Formula & Space group & Case & Functional & Result \\
\hline
NpWB4 & Pbam & - & r2SCAN & D$_{calc}$ 11.94 g/cm3; ΔE vs. competing phases -18 meV atom⁻¹; cohesion energy 6.73 eV atom⁻¹; D(E$_F$) 0.24 per eV per atom \\
Ni$_3$Sb & I4/mmm, No. 139 & no spin & r2SCAN & D$_{calc}$ 9.85 g/cm3; cohesion energy 4.21 eV atom⁻¹; D(E$_F$) 0.779 per eV per atom \\